Calculations on PdPtAgZn in #139 with SevenNet-0 (machine-learned potential) (remark: without LO-TO splitting) yield a highest zone-center phonon frequency of 185 cm⁻¹.